Q: What does DFT (PBE) give for MnCoNi6 [P4/mmm] (-0.5% uniaxial strain along [001])?
A: The computed Eg is 0.00 eV.

Task: estimate the DFT (PBEsol) result for monoclinic SnGe5Se6 [Pm, No. 6] (-0.5% biaxial strain in the (001) plane).
Answer: d_max from Se to its first coordination shell 3.072 Å and ε⊥ (normal to the (001) plane) 0.055 %